First-principles data

- self-trapped holes (a peroxide at charge +2) in amorphous InGaZnO4 (cooled at 270 K/ps), on atoms within a few Å of an O site at the top of the valence band, originally bonded to Zn at 1.84 Å, Ga at 1.89 Å, Zn at 1.92 Å: HSE06 (relaxed in HSE06) (remark: a learned potential made the glass; not checked against measurements, and a related check on crystals missed; one site in one model) effective correlation energy U_eff -0.09 eV
- the gas-phase dissociative ionization e⁻ + InH2F → InH2 + F⁺ + 2 e⁻: CCSD(T)//ωB97X-D3(BJ) (remark: not checked against measurements) 0 K thermochemical limit for the reaction 22.45 eV
- diamond cubic Si (Fd-3m), N on Si's site next to interstitial O, charge 0, C1 symmetry, local vibrational mode: the 2nd highest of 4: PBEsol at r2SCAN's lattice ω$_{harm}$ (64-site cell, 1 k-point) 734 cm⁻¹
- electron-impact ion-pair formation from gas-phase TaCl$_3$Br giving TaCl$_3$⁺ and Br⁻: ωB97M-V//ωB97X-D3(BJ) (remark: not checked against measurements) 0 K thermochemical limit for the reaction 7.98 eV
- gas-phase ion-pair formation e⁻ + SiH2(py) → SiH2⁻ + pyridine⁺ + e⁻, py: pyridine: r2SCAN-D4//ωB97X-D3(BJ) (remark: not checked against measurements) 0 K thermochemical limit for the reaction 8.98 eV
- O vacancy near the interface between monoclinic HfO$_2$(001) and amorphous SiO$_2$, HfO$_2$ on top, 1.9 Å into the amorphous SiO2 from interface 2, at a site bonded to 2 Si, Fermi level at the VBM of monoclinic HfO2, against O2 molecules: HISS (remark: one site in one model; not checked against measurements) formation energy for a defect charge of +1 3.93 eV, formation energy for a defect charge of 0 5.52 eV
- clean W(110), inhibitor layer of butyltrihydroxysilane (bound by Si(nBu)(OH)3 → SiC4H11O3* + ½ H2), 1.48 nm² cell: rev-vdW-DF2//r2SCAN+rVV10 (remark: r2SCAN+rVV10 missed its lab check on layers' densities and losses; its electronic state is in doubt) reaction energy per newly adsorbed molecule as the surface density rises from 4 to 4.7 molecules/nm² -2.51 eV, reaction energy per newly adsorbed molecule as the surface density rises from 4.7 to 5.4 molecules/nm² -1.31 eV, reaction energy per newly adsorbed molecule as the surface density rises from 5.4 to 6.1 molecules/nm² 1.42 eV
- Al(N(CH3)2)2I adsorbed on Al-terminated θ-CuAl2(001): optB88-vdW//rev-vdW-DF2 (remark: the same calculation in rev-vdW-DF2 missed its lab check) E$_{ads}$ (negative if bound) -2.95 eV, formation energy with Al(s), CH$_4$(g), NH$_3$(g), HI(g) and H$_2$(g) as reference species -0.95 eV